| compound | space group | system | method | remark | result |
|---|---|---|---|---|---|
| gaseous Mo(CH3CH(CH3)O)F4 | - | - | ωB97M-V//ωB97X-D3(BJ) | - | ground-state spin degeneracy 2S+1 2 |
| amorphous GeSe2 | - | one N2 molecule, at one cell's lowest site, centred 3.3 Å from the nearest atom of the undisturbed glass, closest contact N to Se 3.42 Å | r2SCAN+rVV10 | not checked against measurements; a learned potential made the glass | incorporation energy E_inc (free-gas reference, negative means bound) -0.20 eV; ΔZPE of dissolution 0.03 eV |
| amorphous Al2O3 sandwiched between W(110) electrodes with 6.2 additional O atoms/nm² | - | O atom (bonded to 2 Al at 1.84 to 1.88 Å and 2 W at 2.14 to 2.23 Å; 2.8 Å from the defect's centre; 1.7 Å into the amorphous Al2O3 from the electrode's outer plane) at H on O's site (1.5 Å into the amorphous Al2O3 from the electrode's outer plane) in a stack | r2SCAN ΔSCF | atoms' shifts narrowly missed their lab check; one small model of the interface; the stack has a lower, rebuilt form; includes a wider rearrangement of the stack; atoms move off their sites; the shift's zero is unsure by a few tenths of an eV | O 1s core-level shift (CLS) referenced to the average binding energy 3 to 5.5 Å from the metal in amorphous Al2O3 with the defect absent -0.61 eV |
| reaction Rh(CH2CHCHCH2)(Cp)* → Rh(CH2CHCHCH2)* + (Cp)* on Rh(111) precovered with 10.2 O per nm² | - | cell cross-section 1.57 nm^2 | harmonic transition-state theory on rev-vdW-DF2 | this method missed its lab check on clean surfaces' barriers; an adsorbate's ring lies on the surface, and has nearly left its metal; the saddle has no imaginary mode on a rigid slab; may be too fast, as any rise to the separated fragments isn't counted | log10 of the forward rate constant in s⁻¹ at 200 °C 10.8; log10 of the forward rate constant in s⁻¹ at 300 °C 11.2; log10 of the forward rate constant in s⁻¹ at 400 °C 11.4 |
| alpha-quartz SiO2 | No. 154 | sulfur dopant on an oxygen site adjacent to a tin dopant on a silicon site, charge -1, spin 1/2, about C1 symmetry, nucleus: S with 1 Si at 2.04 Å and 1 Sn at 2.49 Å, part of the defect, 2.49 Å from the atom with the most spin | r2SCAN on HSE06 geometries | - | ³³S nuclear quadrupole coupling constant 19.5 MHz; Voronoi spin population of the atom 0.282 electrons |
| tantalum nitride (Ta3N5) | No. 63 | potassium at an interstitial site | r2SCAN with HSE06 band edges + a hydrogenic model with r2SCAN's band mass | a lower state may be missing | (+/0) charge transition level above the VBM 2.27 eV; (+/0) charge transition level below the CBM 0.00 eV |
| H-covered diamond(110) | - | neutral As atom on C's site, 1.07 nm² cell | rev-vdW-DF2//r2SCAN+rVV10 | r2SCAN+rVV10 missed its lab check; a carrier lies partly on the slab's underside; includes a rearrangement of the surface; its electronic state is in doubt | segregation energy E(top atomic layer) − E(atomic layer 5) -3.88 eV |
| AlAs (F-43m) with C on 6.25% of the As sites (1.4×10²¹ cm⁻³) | - | periodic array of neutral dopants, at the undoped r2SCAN lattice, no spin-orbit coupling | LAK on r2SCAN geometries | not checked against measurements | hole Fermi energy Ev − EF of the undoped host at equal hole density in the rigid-band approximation 0.231 eV; density of states at the Fermi energy for a rigid-band model of the pristine host with equal hole density 8.9e+21 per eV per cm³ |
| bare bixbyite In2O3(111) | - | recoil ejection of O from the surface, kick along the outward normal to the O atom, which has 4 O-In bonds to the surface and lies 1.36 Å below the highest atom, 1.78 nm² cell at 0 K, one trajectory after a recoil of 7.58 eV | r2SCAN molecular dynamics | - | potential energy gained by the system at time 64.09 fs 6.19 eV; potential energy gained by the system at time 81.71 fs 6.36 eV |
| gas-phase reaction [RhCl(CO)2]2 → 2 RhCl(CO)2 | - | - | a collision-limit estimate on ωB97M-V//PBE0-D3(BJ) | not checked against measurements | upper limit of log10 k∞ (k∞ in s⁻¹) at 200 °C -8.2; upper limit of log10 k∞ (k∞ in s⁻¹) at 300 °C -3.3; upper limit of log10 k∞ (k∞ in s⁻¹) at 400 °C 0.2 |
| amorphous Ga-Zn mixed oxide with a molar Ga-to-Zn ratio of 1:5 | - | O atom (bonded to 4 Zn at 1.97 to 2.14 Å), sample 5, generated by quenching, no defect introduced | r²SCAN | such values missed their lab check; a learned potential made the glass | ¹⁷O quadrupole coupling C_Q (eQV_zz/h) -1.75 MHz; EFG asymmetry parameter η 0.89 |
| molybdenum carbide (Mo2C) | No. 60 | Cr_i migration, axes a < c < b | r²SCAN | - | chromium Bader net charge in the minimum-energy state 0.54 e; μ(Cr) in the lowest-energy state 0 μ_B; ΔV_rel (ground state) 11.2 Å^3; shortest Cr-C distance in the lowest-energy state 2.13 Å; shortest Cr-Mo distance in the lowest-energy state 2.16 Å |
| H interstitial in an amorphous In-Ga mixed oxide (In:Ga = 1:5 by moles of metal) | - | 180-atom supercell, sample 2 | HISS + transition-state theory with r2SCAN prefactors | a learned potential made the glass; the activation energy is too high, to judge by measurements | log10 of the effective defect diffusivity in cm²/s at 100 °C, Fermi level at the conduction band minimum, including trapping at charge -1 -22.9; log10 of the effective defect diffusivity in cm²/s at 200 °C, Fermi level at the conduction band minimum, including trapping at charge -1 -18.5; log10 of the effective defect diffusivity in cm²/s at 300 °C, Fermi level at the conduction band minimum, including trapping at charge -1 -15.6; log10 of the effective defect diffusivity in cm²/s at 400 °C, Fermi level at the conduction band minimum, including trapping at charge -1 -13.5 |
| elementary step CH2CHCHCH* + O* → CH2CHCCH* + OH* on Ir(100) | - | - | optB88-vdW//rev-vdW-DF2 | not checked against measurements | reaction energy relative to isolated adsorbed species, without coadsorbate interactions -0.29 eV |
| aluminum nitride (AlN) | - | zirconium dopant on an aluminum site adjacent to a nitrogen monovacancy, charge +1, spin 1/2, about Cs symmetry, nucleus: Al with 3 N at 1.86 to 1.90 Å, 3.04 Å from the atom with the most spin, mean of 2 alike | r2SCAN on HSE06 geometries | - | ²⁷Al quadrupolar coupling constant 9.45 MHz; Voronoi spin population of the atom 0.049 electrons |
| extra Sn atom in organosilicate glass (SiCOH) with one methyl group to each Si | - | q = +2, midgap Fermi level, mean over the most stable site in each supercell | DD-PBE0 on r2SCAN geometries | not checked against measurements; the glass is a bond-switching model | insertion energy relative to an isolated Sn atom 0.49 eV |
| aqueous conversion of [Au(C3H3O4)(H2O)3]²⁺ (square planar, singlet, ligand bound by 1 carboxyl O, protonated at carboxyl O) to [Au(C3H4O4)(OH)(H2O)2]²⁺ (square planar, singlet, ligand bound by 1 carboxyl O, protonated at carboxyl O ×2) | - | balanced by liquid water; ligand, in any protonation state: malonate | PBE0-D3(BJ)/SMD//B3LYP-D4 with no outer waters | not checked against measurements | standard Gibbs energy change at 25 °C 10.5 kJ/mol |
| diamond cubic Si | Fd-3m | As on Si's site next to interstitial Si, net spin 1 μB at charge +2 and 0 μB at charge +1, in a metastable form at charge +1 | r2SCAN + one-dimensional multiphonon theory with HSE06 coupling | one charge is never the lowest (negative U); it has rearranged away from the named sites; the pair isn't bound at some charges; such values missed their lab check badly, and real capture can be far faster | direct nonradiative multiphonon hole capture cross section at T = 300 K, initial charge state +1 2.1e-17 cm² |
| NiAl | Pm-3m | F-O pair (F off-centre on a vacant Ni site and O off-centre on a vacant Ni site), CsCl type structure, 108-site supercell, 2.39 Å apart, on lattice sites 4.05 Å apart, sharing 2 host neighbours, F beside 2 Al, O beside 4 Al and 1 Ni | r²SCAN | - | change in relaxation volume upon pair formation 0.7 Å^3; maximum displacement d_max of the host atoms 0.39 Å; Bader charge on F -0.99 e; shortest fluorine-aluminum distance 1.89 Å; off-center displacement of F 0.86 Å; Bader charge on O -1.69 e |
| niobium silicide (NbSi2) | No. 180 | freestanding [0001]-oriented nanowire, 0.48 nm in diameter,, periodic Nb3Si5 cell of 8 atoms, current parallel to the wire, at 300 K | RPBE on rescaled r2SCAN geometries | not checked against measurements; partly reconstructed from the ideal cut; very sensitive to the Fermi level | ballistic conductance 1.02 G₀; ballistic electrical conductance divided by cross-section area 0.438 ×10¹⁵ S/m²; Sharvin conductance per unit area relative to the bulk value 1.29; (σ/τ)/(σ/τ)_bulk at equal constant τ 0.789 |
| bilayer of H-WSTe (Te-W-S from the bottom) on H-WSTe (S-W-Te from the bottom) with its upper layer shifted 5/12 of the cell's long diagonal from AbA AcA stacking | - | sites lettered from the bottom, anions in capitals, AbA BaB is at 1/3 | r2SCAN+rVV10 | not checked against measurements | ΔE_tot w.r.t. AbA BaB stacking 14.78 meV per unit cell; interlayer spacing d (between the facing atomic planes) 3.710 Å |
| monoclinic ZrO2 | P21/c | Ge on Zr's site next to interstitial F, charge 0, spin 1/2, about C1 symmetry, nucleus: O with 3 Zr at 2.04 to 2.11 Å, 4.58 Å from the atom with the most spin | HSE | a lower, rearranged state exists | isotropic hyperfine interaction with the oxygen-17 nucleus -4.53 MHz; anisotropic ¹⁷O hyperfine coupling constant b (A∥ = a + 2b) -3.06 MHz; ¹⁷O quadrupolar coupling constant CQ -0.83 MHz; EFG asymmetry parameter η 0.32; Voronoi spin population of the atom 0.017 electrons; atomic s spin population ρs (PAW sphere) 0.001 electrons |
| short-circuited Pd(111)/HfO2(111)/Pd(111) capacitor with the film in the ferroelectric Pca2_1 phase | - | 6 cation planes thick, fcc Pd strained to fit the film, abrupt single-domain model, polarization counted from cubic fluorite, at the interface that the polarization points toward | r2SCAN+rVV10 | not checked against measurements | N_contacts/A for O(film)–Pd(electrode) 6.7 per nm²; length of the shortest contact between oxygen in the film and palladium in the electrode 2.07 Å; mean contact distance between the film's oxygen and the electrode's palladium atoms 2.13 Å; N_contacts/A for Hf(film)–Pd(electrode) 31.2 per nm²; length of the shortest contact between hafnium in the film and palladium in the electrode 2.85 Å; mean contact distance between the film's hafnium and the electrode's palladium atoms 3.31 Å |
| Pt diffusion along the coincidence-site-lattice interface between Ru(0001) and Ti-terminated TiN(111) | - | surface cell ratio 16:13, misorientation 13.9°, ε1 = 0.3% and ε2 = 0.3% in TiN | r²SCAN | this method missed its lab check; an idealized interface | Q = E_f + Em along [2-1-10] (E_f = 0 if no defect must form) 4.03 eV; Q = E_f + Em along [01-10] (E_f = 0 if no defect must form) 4.03 eV; activation energy in the easiest direction minus the bulk value -1.00 eV; Qgb,min − Q_bulk + E_seg -1.69 eV |